Computed values

Calculations on Cl segregated to the Rh(111)/Ru(0001) coherent interface (energetically preferred site, coverage of one solute per 0.75 nm², surface cells matched 1:1, misorientation 0°, Ru in-plane strains -0.6% and -0.6%) with r²SCAN (remark: an idealized interface, with no sites tried inside the Ru) yield a closest Cl-Rh separation at the solute atom of 2.37 Å, a q_Bader of the Cl solute of -0.42 e and a chlorine solute atomic volume from Voronoi analysis of 14.4 Å³.
Calculations on Cl at the coincidence interface of Rh(111) with N-terminated wurtzite AlN(000-1) (most stable site, one solute atom per 0.75 nm², matched at 4:3 surface cells, rotated by 30°, AlN strained by -0.1% and -0.1%) with r²SCAN (remark: an idealized interface, with no sites tried inside the AlN) yield a closest Cl-Rh separation at the solute atom of 2.48 Å, a closest Cl-N separation at the solute atom of 3.02 Å, a q_Bader of the Cl solute of -0.39 e and a chlorine solute atomic volume from Voronoi analysis of 14.1 Å³.